When a Si atom (bonded to 1 N at 1.82 Å and 3 Si at 2.37 to 2.42 Å; bonded to the added N; 2.0 Å into the Si from the interface) at a Si dangling bond (backed by three Si, a centre of the Pb family) with N in place of the Si (charge 0; 1.1 Å into the Si from the interface) in a stack of model 3 of the SiO₂/Si(001) interface is calculated with PBEsol ΔSCF on HSE06 geometries (remark: atoms' shifts narrowly missed their lab check; one small model of the interface; the frozen core made Si's shifts 12% too large in test molecules), the E_B(Si 2p, with defect) − E_B(Si 2p, same atom without defect) is 0.87 eV, the initial-state component of the Si 2p CLS vs. the same atom in the defect-free cell is 0.82 eV and the final-state (screening) contribution to the Si 2p binding energy shift relative to the same atom in the defect-free structure is 0.05 eV.